BeSc(OH)5 (Cc, no. 9) by r²SCAN+rVV10 → heat of formation -1.96 eV atom⁻¹
BaNH (Pnma, no. 62) by DFT-r2SCAN → heat of formation -0.73 eV atom⁻¹; vs observed: BaNH (Fm-3m): formation enthalpy = -53.8 kcal/mol (298 K)
CaAuZn (Pnma, no. 62) by DFT-r2SCAN → heat of formation -0.66 eV atom⁻¹
MnFeP (P4/nmm, no. 129) by DFT-r2SCAN → heat of formation -0.47 eV atom⁻¹
CsCrSnCl6 (F-43m, no. 216) by r²SCAN+U → heat of formation -1.47 eV atom⁻¹
NaLaNiRuO6 (P2_1, no. 4) by r²SCAN+U → heat of formation -1.98 eV atom⁻¹
Na3Bi3O8 (C2/m) by DFT-r2SCAN → heat of formation -1.28 eV atom⁻¹
Na3FeO4 (C2/c, no. 15) by r²SCAN+U → heat of formation -1.54 eV atom⁻¹
La2MnRuO6 (P2_1/c, no. 14) by r²SCAN+U → heat of formation -2.76 eV atom⁻¹
ReAlSi (Fdd2) by DFT-r2SCAN → heat of formation -0.43 eV atom⁻¹
La3AuI3 (P21/m) by DFT-PBE → heat of formation -1.16 eV atom⁻¹
KAuH3 (I4/mmm, no. 139) by DFT-r2SCAN → heat of formation -0.24 eV atom⁻¹
NaLi2B2O4F (C2/c, no. 15) by DFT-r2SCAN → heat of formation -2.59 eV atom⁻¹
BaMn3O4 (C2/m, no. 12) by r²SCAN+U → heat of formation -2.12 eV atom⁻¹
K3NaPt2C4 (P63mc) by DFT-r2SCAN → heat of formation -0.12 eV atom⁻¹
BaPd2As4 (I4/mmm, no. 139) by DFT-r2SCAN → heat of formation -0.57 eV atom⁻¹
KLiIr2Te4 (P-3m1) by DFT-r2SCAN → heat of formation -0.63 eV atom⁻¹
Au2ReBr6 (I4/m, no. 87) by r²SCAN+rVV10 → heat of formation -0.16 eV atom⁻¹
VMnSb (P4/nmm) by DFT-r2SCAN → heat of formation -0.27 eV atom⁻¹
Co2F5 (C2/c, no. 15) by r²SCAN+U → heat of formation -2.19 eV atom⁻¹
LaZnNS (Cmc2_1, no. 36) by r²SCAN+rVV10 → heat of formation -1.43 eV atom⁻¹
Hf8Fe11Co4Zn (C2/m, no. 12) by DFT-r2SCAN → heat of formation -0.25 eV atom⁻¹
ScCrSi (Pnma, no. 62) by DFT-PBE → heat of formation -0.51 eV atom⁻¹
Fr2CdSnPo4 (I-42m) by r²SCAN+rVV10 → heat of formation -0.62 eV atom⁻¹